Q: What does rev-vdW-DF2//r²SCAN+rVV10 give for the reaction O-H* + Ru(tmm)(CO)3 → O-Ru(CO)3(tmm·H)* (Ru(tmm)(CO)3 = tricarbonyl(trimethylenemethane)ruthenium) at a full inhibitor layer of acetic acid (bound by AcOH + OH* → C2H3O2* + H2O; 6.7 per nm²), less one molecule per cell, on amorphous HfO2 with 6.7 OH per nm² (1.19 nm² cell) (remark: not checked against measurements; a surface atom is drawn up, over an unknown barrier; an unconfirmed saddle; one patch of a glass that a learned potential made)?
A: The apparent activation energy relative to the separated reactants is 1.11 eV, the activation barrier from the adsorbed state is 1.59 eV and the inhibitor-induced shift in transition-state energy (inhibited minus uninhibited surface, each at its best site) is 0.58 eV.

Task: estimate the r²SCAN+rVV10 result for the reaction [C5H6O2]H* + Ru(EtCp)(dmpd) → [C5H6O2]Ru(EtCp)* + Hdmpd (Ru(EtCp)(dmpd) = (2,4-dimethylpentadienyl)(ethylcyclopentadienyl)ruthenium) at a full inhibitor layer of acetylacetone (enol) (bound by Hacac → C5H7O2* + ½ H2; 2.5 per nm²), less one molecule per cell, on Ru(0001) (clean surface) (1.57 nm² cell) (remark: not checked against measurements).
Answer: apparent activation energy relative to the separated reactants 1.43 eV, activation barrier from the adsorbed state 2.52 eV, reaction energy from the separated reactants to the adsorbed products 0.54 eV and reaction energy to the fully separated products, referenced to the separated reactants 1.88 eV

Q: What does rev-vdW-DF2//r²SCAN+rVV10 give for the reaction [C4H7O2]* + HfCl4 → Cl* + [C4H7O2]HfCl3 at a full inhibitor layer of butanoic acid (bound by nPrCOOH + OH* → C4H7O2* + H2O; 3.4 per nm²) on amorphous SiO2 with 4.1 OH per nm² (1.45 nm² cell) (remark: not checked against measurements; an unconfirmed saddle; one patch of a glass that a learned potential made; the slab has a lower form)?
A: The apparent activation energy relative to the separated reactants is 0.13 eV and the activation barrier from the adsorbed state is 1.50 eV.

Task: estimate the HSE06-D3(BJ)//r²SCAN+rVV10 result for the reaction MoO2Cl2 → MoO2Cl* + Cl* at a full inhibitor layer of aniline (bound by aniline → aniline*; 0.9 per nm²) on a-Al2O3 surface covered with fluorine at 7.2 atoms/nm² (1.11 nm² cell) (remark: not checked against measurements; from a constrained structure, not a true saddle; one patch of a glass that a learned potential made; the constraint may raise the top; the slab has a lower form).
Answer: apparent activation energy relative to the separated reactants -0.46 eV and activation barrier from the adsorbed state 0.63 eV

Task: estimate the r²SCAN+rVV10 result for the reaction Hf(NMe2)4 → Hf(NMe2)3* + NMe2* (Hf(NMe2)4 = tetrakis(dimethylamido)hafnium) at a full inhibitor layer of 3-hexyne (bound by hexyne → C6H9* + H*; 2.6 per nm²) on bare TiSi2 (C54) (001) (1.57 nm² cell) (remark: not checked against measurements; the slab has a lower form).
Answer: apparent activation energy relative to the separated reactants 1.88 eV, activation barrier from the adsorbed state 2.56 eV, inhibitor-induced shift in transition-state energy (inhibited minus uninhibited surface, each at its best site) 4.70 eV and reaction energy from the separated reactants to the adsorbed products 1.56 eV

Q: What does r²SCAN on r²SCAN+rVV10 geometries give for the reaction Si-N + NH3 → Si-NH2 + H-N of one molecule with one Si-N bond in silicon-rich hydrogenated amorphous silicon nitride (SiN:H) with 13% H (modelled as Si52N56H16) (lowest found in a search over such bonds) (remark: barely checked against measurements; the glass is a bond-switching model; probably about 0.2 eV too low, to judge by coupled cluster on molecules)?
A: The TS energy (relative to the isolated molecule and bare glass) is 0.27 eV.

Q: What does r²SCAN+rVV10 give for the reaction O-H* + Hf(NMe2)4 → O-Hf(NMe2)3* + HNMe2 (Hf(NMe2)4 = tetrakis(dimethylamido)hafnium) at a full inhibitor layer of aniline (bound by aniline + OH* → C6H6N* + H2O; 4.2 per nm²), less one molecule per cell, on Cu2O(100) with 5.6 bridging OH per nm² (a model of copper's native oxide) (1.43 nm² cell) (remark: not checked against measurements)?
A: The apparent activation energy relative to the separated reactants is 0.48 eV, the activation barrier from the adsorbed state is 1.41 eV, the reaction energy from the separated reactants to the adsorbed products is 0.01 eV and the reaction energy to the fully separated products, referenced to the separated reactants is -0.38 eV.

Q: What does ωB97M-V//r²SCAN+rVV10 give for the reaction N-H* + Mo(PhEt)2 → N-Mo(PhEt)(PhEt·H)* (Mo(PhEt)2 = bis(ethylbenzene)molybdenum) on non-crystalline Si3N4 with 4.3 surface NH2 and 4.3 surface NH per square nanometer (1.16 nm² cell) (remark: r2SCAN+rVV10 missed its lab check on barriers; a lower path may exist; a structure isn't fully relaxed; its edge-sharing tetrahedra may be unusually reactive; one patch of a glass that a learned potential made; the slab has a lower form)?
A: The apparent activation energy relative to the separated reactants is 1.14 eV.

Q: What does rev-vdW-DF2//r²SCAN+rVV10 give for the reaction [C4H9S]* + ZrCl4 → Cl* + [C4H9S]ZrCl3* at a full inhibitor layer of butanethiol (bound by BuSH → C4H9S* + ½ H2; 5.6 per nm²), less one molecule per cell, on bare (100) face of TiN (1.78 nm² cell) (remark: not checked against measurements; from a constrained structure, not a true saddle; the reference layer relaxed to a lower form)?
A: The apparent activation energy relative to the separated reactants is 0.89 eV.

Task: estimate the rev-vdW-DF2//r²SCAN+rVV10 result for the reaction Hf(NMe2)4 → Hf(NMe2)3* + NMe2* (Hf(NMe2)4 = tetrakis(dimethylamido)hafnium) at a full inhibitor layer of pyrrole (bound by pyrrole → C4H4N* + ½ H2; 4.7 per nm²), less one molecule per cell, on bare W(110) (1.48 nm² cell) (remark: not checked against measurements).
Answer: apparent activation energy relative to the separated reactants 0.85 eV, activation barrier from the adsorbed state 1.82 eV, inhibitor-induced shift in transition-state energy (inhibited minus uninhibited surface, each at its best site) 3.85 eV and reaction energy from the separated reactants to the adsorbed products 0.43 eV

Task: estimate the r²SCAN+rVV10 result for the reaction HfCp(NMe2)3 → C11H22HfN3* + H* (by C-H scission; HfCp(NMe2)3 = (cyclopentadienyl)tris(dimethylamido)hafnium) on bare Cu(111) (0.88 nm² cell) (remark: this method missed its lab check on barriers).
Answer: apparent activation energy relative to the separated reactants -0.64 eV

Task: estimate the rev-vdW-DF2//r²SCAN+rVV10 result for the reaction MoOCl4 → MoOCl4* (between the inhibitors) at a full inhibitor layer of butanethiol (bound by BuSH → C4H9S* + ½ H2; 5.9 per nm²) on Mo(110) (clean surface) (1.54 nm² cell) (remark: not checked against measurements; the inhibitors move aside, over an unknown barrier; the top may be a constrained point on the way into the layer).
Answer: apparent activation energy relative to the separated reactants 0.73 eV